Calculated properties

Within GGA-PBEsol, TaNb2N3 (No. 8) (-0.75% [010] uniaxial strain) is found to have a longest distance from Ta to its first shell of neighbours of 2.218 Å and a mean transverse strain of 0.171 %.
Within r²SCAN, beta-TaNO (No. 14) (-1.2% [001] uniaxial strain) is found to have a longest distance from Ta to its first shell of neighbours of 2.157 Å and a mean transverse strain of 0.282 %.
Within GGA-PBE, ordered Ta0.5Nb0.5N (No. 6) (-2% biaxial strain parallel to (001)) is found to have a longest distance from Ta to its first shell of neighbours of 2.231 Å and a strain normal to the (001) plane of 1.149 %.
Within r2SCAN+D3(BJ), TaWMo2S8 (Imm2) (+2.4% biaxial strain in the (010) plane) is found to have a longest distance from Ta to its first shell of neighbours of 2.470 Å and a strain normal to the (010) plane of -0.690 %.
TaRuRhCo (No. 47) (-1.5% [010] uniaxial strain) was studied in GGA-PBEsol, where its longest distance from Ta to its first shell of neighbours equals 2.683 Å and its mean transverse strain equals 0.533 %.
Ta6O (No. 12) (-3% biaxial strain parallel to (001)) was studied in GGA-PBEsol, where its longest distance from Ta to its first shell of neighbours equals 2.216 Å and its strain normal to the (001) plane equals 3.148 %.
Within r²SCAN, ordered Ta0.25Nb0.75As0.5P0.5 (No. 8) (-2% biaxial strain parallel to (001)) is found to have a longest distance from Ta to its first shell of neighbours of 2.593 Å and a strain normal to the (001) plane of 1.754 %.
TiTaCoAl3 (Amm2) (+1.5% biaxial strain in the (010) plane) was studied in r²SCAN, where its longest distance from Ta to its first shell of neighbours equals 3.030 Å and its strain normal to the (010) plane equals -1.446 %.
Within GGA-PBE, Ta6CAsN4 (Pm) (+1% uniaxial strain along [100]) is found to have a longest distance from Ta to its first shell of neighbours of 2.494 Å and a mean transverse strain of -0.305 %.
Within PBE+D3(BJ), Ta3NbS8 (Pmm2) (+1% biaxial strain in the (010) plane) is found to have a longest distance from Ta to its first shell of neighbours of 2.483 Å and a strain normal to the (010) plane of -0.396 %.
TaW (Cmmm) was studied in GGA-PBEsol, where its longest distance from Ta to its first shell of neighbours equals 2.788 Å.
TaNbMo3 (Cm) (-1% uniaxial strain along [010]) was studied in GGA-PBEsol, where its longest distance from Ta to its first shell of neighbours equals 3.217 Å and its mean transverse strain equals 0.285 %.
Ta2Nb4AsP5 (No. 44) (+2% [001] uniaxial strain) was studied in r²SCAN, where its longest distance from Ta to its first shell of neighbours equals 2.596 Å and its mean transverse strain equals -0.493 %.
Ta2IrCo5 (No. 38) (-3.6% biaxial strain parallel to (010)) was studied in GGA-PBEsol, where its longest distance from Ta to its first shell of neighbours equals 2.710 Å and its strain normal to the (010) plane equals 3.803 %.
Ta2VNbO10 (No. 38) (under 5 GPa) was studied in GGA-PBE, where its longest distance from Ta to its first shell of neighbours equals 2.018 Å and its change in volume equals -5.943 %.
Ta6CN2 (No. 12) (+1.2% biaxial strain parallel to (001)) was studied in r²SCAN, where its longest distance from Ta to its first shell of neighbours equals 2.191 Å and its strain normal to the (001) plane equals -1.265 %.
Within GGA-PBEsol, ditantalum pentoxide (No. 59) (+1.2% biaxial strain parallel to (001)) is found to have a longest distance from Ta to its first shell of neighbours of 2.221 Å and a strain normal to the (001) plane of -0.165 %.
Within r²SCAN, Ti2TaVSi4 (Pmmm) (+1.5% uniaxial strain along [010]) is found to have a longest distance from Ta to its first shell of neighbours of 2.930 Å and a mean transverse strain of -0.300 %.
Ti2TaNi2PdGe3 (No. 38) (+0.75% biaxial strain parallel to (001)) was studied in GGA-PBEsol, where its longest distance from Ta to its first shell of neighbours equals 3.274 Å and its strain normal to the (001) plane equals -0.657 %.
TiTaSiGe (No. 47) (+2% biaxial strain parallel to (001)) was studied in r²SCAN, where its longest distance from Ta to its first shell of neighbours equals 2.998 Å and its strain normal to the (001) plane equals -1.801 %.
Within GGA-PBE, TaSi3C4 (No. 8) (+1.5% biaxial strain parallel to (100)) is found to have a longest distance from Ta to its first shell of neighbours of 2.722 Å and a strain normal to the (100) plane of -0.957 %.
Within GGA-PBEsol, NaTa3O8 (No. 59) (-2.4% [010] uniaxial strain) is found to have a longest distance from Ta to its first shell of neighbours of 2.021 Å and a mean transverse strain of 0.765 %.
Within GGA-PBEsol, TiTaSi4 (No. 38) (+1% [010] uniaxial strain) is found to have a longest distance from Ta to its first shell of neighbours of 2.926 Å and a mean transverse strain of -0.330 %.
ScTaB2 (Pmn21) (+1.5% uniaxial strain along [010]) was studied in GGA-PBEsol, where its longest distance from Ta to its first shell of neighbours equals 2.610 Å and its mean transverse strain equals -0.293 %.
Ta2NbN3 (No. 25) (+3% [010] uniaxial strain) was studied in GGA-PBEsol, where its longest distance from Ta to its first shell of neighbours equals 2.174 Å and its mean transverse strain equals -0.751 %.
Within GGA-PBEsol, ZrTa3Si4 (Pmm2) is found to have a longest distance from Ta to its first shell of neighbours of 2.971 Å.
Within GGA-PBEsol, TaNbO5 (No. 11) (-2.4% [010] uniaxial strain) is found to have a longest distance from Ta to its first shell of neighbours of 2.220 Å and a mean transverse strain of 0.760 %.
ZrTaTi2Si4 (No. 25) (under 3 GPa) was studied in GGA-PBEsol, where its longest distance from Ta to its first shell of neighbours equals 2.959 Å and its change in volume equals -2.800 %.
AlTaO4 (C2/m) (-1% uniaxial strain along [010]) was studied in GGA-PBE, where its longest distance from Ta to its first shell of neighbours equals 2.299 Å and its mean transverse strain equals 0.267 %.
ordered Ta5Ge1.5Si1.5 (No. 42) (+3% [001] uniaxial strain) was studied in GGA-PBE, where its longest distance from Ta to its first shell of neighbours equals 3.552 Å and its mean transverse strain equals -0.750 %.
Within DFT-LDA, TaNb2C3 (No. 71) (+2% biaxial strain parallel to (001)) is found to have a longest distance from Ta to its first shell of neighbours of 2.255 Å and a strain normal to the (001) plane of -1.184 %.
TaWSe4 (No. 12) (+2% [001] uniaxial strain) was studied in PBE+D3(BJ), where its longest distance from Ta to its first shell of neighbours equals 2.603 Å and its mean transverse strain equals -0.333 %.